Simulation summary

We ran HISS on a (10-10)-oriented AgW6 surface [R-3, #148] (10.3 Å thick) and found that its work function is 4.87 eV.